First-principles data

AcRhSiN (space group P4/nmm) by r²SCAN => field gradient Vzz (Ac) -21.9 ×10²¹ V/m², field gradient's asymmetry (Ac) 0.00, field gradient Vzz (Rh) 1.87 ×10²¹ V/m², field gradient's asymmetry (Rh) 0.00, field gradient Vzz (Si) -2.01 ×10²¹ V/m², field gradient's asymmetry (Si) 0.00
ZrAu₆Al₂ (space group P3̄m1, No. 164) by r²SCAN => resistivity times mean free path along worst axis 23.1 ×10⁻¹⁶ Ω m²
Na₅LiMn₂(CO₃)₂(PO₄)₂ (space group Pm, No. 6) by r2SCAN+U => mean electron effective mass 0.59 electron masses
AgPtF6 (space group P-1) by r²SCAN => shear modulus 13.0 GPa, Young's modulus 34.7 GPa, Poisson ratio 0.33, density 6.35 g/cm³, hydrostatic bulk modulus 34.0 GPa, universal anisotropy index 2.6
Fr2KInF6 (space group Fm-3m) by r²SCAN => volume 20 Å³ per atom
CaCu2SnS4 (space group I-42m) by r²SCAN => bulk modulus 63 GPa
NaCeAgSe₃ (space group P2₁/m, No. 11) by r2SCAN+rVV10 => band centre from the valence band top (filled shells, Se 4p) -2.23 eV
YScCo₂Ge₂ (space group P3̄m1, No. 164) by r²SCAN => nearest neighbours (Co–Ge) 2.46 Å, nearest neighbours (Sc–Co) 2.64 Å, nearest neighbours (Y–Ge) 3.05 Å
Zr₅Ga₂Se₂ (space group Cmce, No. 64) by r²SCAN => absorption of a small sphere in water (400 to 700 nm) 16 μm²/μm³, absorption of a small sphere in water (700 to 1350 nm) 6.0 μm²/μm³
BaBe₂N₂ (space group I4/mcm, No. 140) by r²SCAN => shear modulus 63.6 GPa, Young's modulus 159 GPa, Poisson ratio 0.25, density 4.53 g/cm³, hydrostatic bulk modulus 97.4 GPa, universal anisotropy index 1.7
TiNi₄Ir (space group C2/m, No. 12) by r²SCAN => field gradient Vzz (Ti) -1.56 ×10²¹ V/m², field gradient's asymmetry (Ti) 0.44, quadrupole coupling size (Ti) 9.30 MHz, highest NQR line (Ti) 1.95 MHz
Eu₂MnH₆ (space group Fm3̄m, No. 225) by HSE => calculated least direct gap 1.97 eV
CaYMgZn (space group F4̄3m, No. 216) by r²SCAN => states at the Fermi level 0.74 per eV per atom
Sc₂Pd₃Au₄ (space group C2/m, No. 12) by r²SCAN => volume 17 Å³ per atom
Ba₂Mg₁₅In₂ (space group R3̄m, No. 166) by r²SCAN => nearest neighbours (In–In) 3.03 Å, nearest neighbours (Mg–Mg) 3.03 Å, nearest neighbours (Ba–In) 3.65 Å
Y₆AuP₂Se₃ (space group C2/m, No. 12) by r²SCAN => interband ε2 (3 eV) 5.3, interband ε2 (5 eV) 7.7
NH₄CoPO₄·H₂O (space group Pmn2₁, No. 31) by r2SCAN+U+rVV10 => mean spins with what they induce (Co) 3 μB
LiCuZrS3 (space group P21/m) by r²SCAN => energy above hull 72 meV/atom, cohesive energy 4.66 eV/atom, density 4.11 g/cm³
EuNiIn₂ (space group Cmcm, No. 63) by r²SCAN => interband ε2 (3 eV) 15, interband ε2 (5 eV) 6.8
SrAg2MgF6 (space group P21/c) by r2SCAN shifted to the HSE06 gap => refractive index at long wavelengths 1.56, electronic permittivity 2.44, refractive index at 589 nm 1.57, birefringence at long wavelengths 0.006, birefringence at 589 nm 0.006, Abbe number 62
K2Zn(SeO4)2·6H2O (space group P21/c) by r²SCAN => electron mass (at 7° from a) 0.59 m_e, electron mass (at 7° from the normal to the ab plane) 0.61 m_e, electron mass (along b) 0.62 m_e
BaGdAgSeS2 (space group Cmcm) by r2SCAN+rVV10 => mean Bader basin volume (Ag) 19.3 Å³, mean Bader basin volume (Ba) 26.7 Å³, mean Bader basin volume (Gd) 16.8 Å³, mean Bader basin volume (Se) 29.4 Å³, mean Bader basin volume (S) 30.5 Å³
C₈H₁₁FN₆O₇ (space group Cc, No. 9) by r2SCAN+rVV10 => hole mass (along c) 7.0 m_e
TlFe(SO₄)₂ (space group R3̄, No. 148) by r2SCAN+U => electron mass (in the ab plane) 9.6 m_e
LiVH₄P₄O₁₄ (space group P1̄, No. 2) by r2SCAN+U+rVV10 => nearest neighbours (H–O) 1.00 Å, nearest neighbours (P–O) 1.49 Å, nearest neighbours (V–O) 1.95 Å, nearest neighbours (Li–O) 2.07 Å
La3TcO6(BO3) (space group P63) by r²SCAN => net magnetic moment 0.0 μB per atom
GdOs₂CP (space group Cmcm, No. 63) by r²SCAN => bulk modulus 226 GPa
MgNiIn₂ (space group Cmcm, No. 63) by r²SCAN => unscreened plasma energy of free electrons 5.50 eV, least unscreened plasma energy over polarisations 4.45 eV, lowest plasmon 12.38 eV, sunlight absorbed by an opaque piece 35 %, daylight through a 10 nm film 16 %, width of hyperbolic range 0.00 eV
Gd₂Pd₂Pb (space group P4/mbm, No. 127) by r²SCAN => states at the Fermi level 0.50 per eV per atom
NiAuZn₆ (space group C2/m, No. 12) by r²SCAN => volume 14 Å³ per atom
CH3Br (space group Cmc21) by r2SCAN+rVV10 => electrons per atom (filled shells, C 2p) 3.3, band centre from the valence band top (filled shells, C 2p) -4.28 eV, electrons per atom (filled shells, H 1s) 0.7, band centre from the valence band top (filled shells, H 1s) -5.67 eV, electrons per atom (filled shells, Br 4p) 5.2, band centre from the valence band top (filled shells, Br 4p) -1.21 eV
Y₂Rh₃PdGa₄ (space group P4̄m2, No. 115) by r²SCAN => bulk modulus 135 GPa